Q: What does r²SCAN+rVV10 give for a Nb5Se4(110) (I4/m)/LiPd(10-11) (P-6m2) stack?
A: The separation work is 1.43 J/m2, the minimum distance across the interface d_min is 2.43 Å and the contact potential is 0.15 eV.

Task: estimate the r²SCAN+rVV10 result for a Ba2CaWO6(001) (I4/m)/Ba2ZnN2(001) (I4/mmm) stack.
Answer: separation work 2.63 J/m2, minimum distance across the interface d_min 1.97 Å and dipole potential step across the interface 2.71 eV

Q: What does r²SCAN+rVV10 give for NiAl(110) on LiYF4(112) (scheelite structure) (remark: this method failed a lab check: a work of adhesion's change between two substrates)?
A: The ideal work of separation (W_sep) is 0.48 J/m2, the work of adhesion (limited to the metal's work of cohesion) is 0.48 J/m2 and the equilibrium contact angle is 140 °.

Q: What does r²SCAN+rVV10 give for an In(101) (I4/mmm)/Ag2BaS2(0001) (P-3m1) stack (remark: this method failed a lab check: work of separation)?
A: The separation work is 0.94 J/m2.

Task: estimate the r²SCAN+rVV10 result for a Cr2O3(01-12) (R-3c)/MnS(100) (Fm-3m) stack.
Answer: separation work 2.00 J/m2, minimum distance across the interface d_min 2.08 Å and dipole potential step across the interface 0.06 eV

Task: estimate the r²SCAN+rVV10 result for C2/m TaTe2(20-1) on Pm-3m HfIr3(111).
Answer: separation work 1.73 J/m2, minimum distance across the interface d_min 2.63 Å and contact potential 0.05 eV

Task: estimate the r²SCAN+rVV10 result for F-43m ZnTe(100) on Amm2 La4O4Se3(100).
Answer: separation work 0.51 J/m2, minimum distance across the interface d_min 1.97 Å and dipole potential step across the interface 1.38 eV

Q: What does r²SCAN+rVV10 give for Co(0001) on LiF(001) (rock salt structure) (remark: this method failed a lab check: a work of adhesion's change between two substrates)?
A: The ideal work of separation (W_sep) is 0.39 J/m2, the work of adhesion (limited to the metal's work of cohesion) is 0.39 J/m2 and the equilibrium contact angle is 148 °.